Simulation summary

- NiPd$_3$Au$_3$Al in Ama2: EAM (force field) (remark: doubtful: it relaxed to a cell whose proportions differ from the given one's by over 8%) bulk elastic modulus 155 GPa
- TiHf$_2$TaSi$_4$ in Pmmm, -0.75% uniaxial strain along [100]: r2SCAN D(E) averaged from about 0.2 eV below to about 0.2 eV above E$_F$ 0.488 states/eV per atom, E$_{strained}$ − E$_{unstrained}$ 0.441 meV atom⁻¹, σ$_{uniaxial}$ (tensile > 0) -1.286 GPa
- BiTl$_2$FeO$_6$ in R3: r2SCAN+rVV10 (remark: not the ground state) m$_h$* (harmonic average over directions) 1.324 m_0, maximum local spin moment 4.013 μ_B
- Pd2Ni3B2 in C2/m: PET-OMat-S (machine-learned potential) G$_{VRH}$ 69.31 GPa, VRH-averaged elastic modulus E 186.7 GPa, Poisson's ratio (Hill) 0.347, speed of sound (longitudinal, polycrystalline) 5.655 km/s, polycrystalline shear wave velocity 2.736 km/s, elastic-constant Debye temperature T$_D$ 417.9 K
- MoSeTe in P3m1: LDA average volume per atom 21.7 Å³/atom
- AgSn$_5$Sb$_4$ in I4/mmm: PET-OMat-S (machine-learned potential) elastic tensor component C$_{44}$ 7.06 GPa, Poisson's ratio (Hill) 0.344
- Pd$_2$PtC$_2$ in C2, -4.5% biaxial strain in the (010) plane, other dimensions held: r2SCAN (remark: doubtful) E$_{strained}$ − E$_{unstrained}$ 78.30 meV atom⁻¹
- Lu$_3$Sc$_3$P$_2$As$_3$Sb in Cm: PET-MAD-S 1.6 (machine-learned potential) bulk elastic modulus 85 GPa
- MgFe$_3$O$_4$ in Pm-3m, spins parallel: r2SCAN average volume per atom 9.7 Å³/atom
- RaMgSbH in P3m1, on the lattice of RaMgAsH: r2SCAN bulk elastic modulus 60 GPa
- ZrCoGe$_2$ in P4/nmm: vdW-DF2 ΔE$_f$ -0.34 eV per atom
- LaZnHfAs$_3$ in P2$_1$/m, +2.4% uniaxial strain along [001]: PET-MAD-S 1.6 (machine-learned potential) E$_{strained}$ − E$_{unstrained}$ 2.306 meV atom⁻¹, σ$_{uniaxial}$ (tensile > 0) 1.403 GPa